rutile VO2 (P42/mnm), (001) surface, 7.0 Å film
functional: PBEsol+U
remark: doubtful
CBM depth below vacuum: 5.11 eV

wurtzite GaP (11-20) surface, t_film = 11.6 Å
functional: revPBE
CBM depth below vacuum: 3.79 eV
expt.: GaP (zincblende, F-43m): electron affinity = 3.8 eV (298 K)

β-Sn3N4 (P63/m), (0001) surface, 5.2 Å film
functional: PBEsol
CBM depth below vacuum: 5.63 eV

MoSTe, two-dimensional (2D) nanosheet, with +1% equibiaxial strain applied in the sheet plane
functional: HSE06
remark: doubtful
CBM depth below vacuum: 3.45 eV